Computed values

Crystal & Space group & Theory & Result \\
\hline
cubic Li₂PdSb (111) surface & F4̄3m & r²SCAN+rVV10 & surface formation energy 0.75 J m-2 \\
tetragonal Pt₂Th (112) surface & I4/mmm & r²SCAN+rVV10 & work function 3.90 eV \\